With r²SCAN, we obtain for Ti3PtN [I4/mcm] an absorption of a small sphere in water (400 to 700 nm) of 13 μm²/μm³ and an absorption of a small sphere in water (700 to 1350 nm) of 4.4 μm²/μm³.

Calculations on La4S2Br3 [P-3m1, trigonal] with r2SCAN+rVV10 yield a plasma frequency of 3.09 eV, a rms Fermi velocity of 4.44 ×10⁵ m/s, a resistivity times mean free path of 25.7 ×10⁻¹⁶ Ω m², a lowest plasma frequency of 0.16 eV, a highest plasma frequency of 3.78 eV and a resistivity times mean free path along best axis of 17.2 ×10⁻¹⁶ Ω m².

Calculations on MgCoNiSn [F-43m] with r²SCAN yield a permittivity at 633 nm (ε1) of 0.68 and a permittivity at 633 nm (ε2) of 15.

Calculations on Au6In [R-3, rhombohedral] with r²SCAN yield a reflectance (450 nm) of 52 %, a reflectance (550 nm) of 67 %, a reflectance (633 nm) of 82 % and a reflectance (650 nm) of 84 %.